Calculated properties

Formula	Space group	System	Functional	Remark	Result
ZnO	-	(10-10) film, about 8 Å thick, with Se for the outermost O	PBEsol	-	density of states within about 0.2 eV of the Fermi level 0.141 states/eV per atom
AlCl3	C2/m	two-dimensional (2D) nanosheet, 1L	r²SCAN+D3(BJ)	-	electron affinity 1.9 eV
ordered W0.5Mo0.5SSe	Pm	two-dimensional (2D) nanosheet, 2 layers thick	r²SCAN+D3(BJ)	doubtful	electron affinity 5.1 eV
(111)-oriented diamond cubic Si surface	Fd-3m	H-passivated thin film, t = 18.8 Å	PBEsol	-	ionization energy 4.7 eV